First-principles data

## the reaction Mo((CH3)3CN)2(N(CH3)2)2(NH2)* → Mo((CH3)3CN)2(HN(CH3)2)(N(CH3)2)(NH)* on Mo/N-terminated β-Mo2N(001)
r2SCAN+rVV10//rev-vdW-DF2 results
remark: this method puts whole depositions too far uphill
ΔEr (each adsorbed species calculated separately): 0.20 eV